Simulation summary

compound; system; functional; remark; result
the reaction Ir(hfac)(CO)2* → Ir(CF3C(O)CC(CF3)O)(CO)2* + H* on Ir(111) precovered with 11.2 Al per nm²; 1.61 nm² cell, hfac: hexafluoroacetylacetonate; harmonic transition-state theory on RPBE//rev-vdW-DF2; "the surface itself rearranges; the layer rearranges into a higher form than its reference, and a lower one may exist; the search may have missed a lower arrangement of the layer; only an estimate, as no saddle converged; may be too fast, as any rise to the separated fragments isn't counted; further bonds break past the saddle"; log10 of the reaction probability per collision from the gas (300 °C) 0.0
reaction Ru(Me-amd)2(CO)2* → Ru(CH3NC(CH3)NCH2)(Me-amd)(CO)2* + H* on Ru(10-15) precovered with 5.9 CO per nm²; 1.69 nm² cell, Me-amd: N,N'-dimethylacetamidinate; harmonic transition-state theory on r2SCAN+rVV10//rev-vdW-DF2; "the same calculation in rev-vdW-DF2 missed its lab check on clean surfaces' barriers; any barrier to entering the layer is left out; may be too fast, as any rise to the separated fragments isn't counted"; log10 of the reaction probability per collision from the gas (300 °C, if the layer doesn't block it) 0.0
the reaction CH3OH* → CH3O* + H* on Rh(111) precovered with 1.9 (MeCp) per nm²; 1.57 nm² cell; harmonic transition-state theory on r2SCAN+rVV10//rev-vdW-DF2; "the same calculation in rev-vdW-DF2 missed its lab check on clean surfaces' barriers; any barrier to entering the layer is left out; the slab's lower magnetic state isn't used"; log10 of the reaction probability per collision from the gas (300 °C, if the layer doesn't block it) -2.2
surface reaction CH3CH(CH3)OH(ad) → CH3C(CH3)OH(ad) + H(ad) on ethylbenzene-modified Mo(110) (1.7 molecules nm⁻²); 1.75 nm² cell, PhEt: ethylbenzene; harmonic transition-state theory on optB88-vdW//rev-vdW-DF2; "the same calculation in rev-vdW-DF2 missed its lab check on clean surfaces' barriers; the search may have missed a lower arrangement of the layer; any barrier to entering the layer is left out; may be too fast, as any rise to the separated fragments isn't counted"; log10 of the reaction probability per collision from the gas (300 °C, if the layer doesn't block it) -4.1